Calculated properties

Formula & Symmetry & System & Method & Remark & Result \\
\hline
NbW2C3 & P-3m1 & - & GGA-PBEsol & - & electronic density of states at the Fermi level N(E_F) 0.418 states/eV per atom \\
BaPbZr2O6 & Amm2 & - & BLYP & doubtful: it includes the strain energy of another functional's geometry & heat of formation -3.07 eV per atom \\
TaVO4 & P21/c & - & PET-OMat-S (machine-learned potential) & - & lowest ω_opt(Γ) (< 0 if imaginary) 69.74 cm^-1 \\
MgSn3O4 & P4mm & at 1 GPa & rev-vdW-DF2 & - & volumetric change -4.466 % \\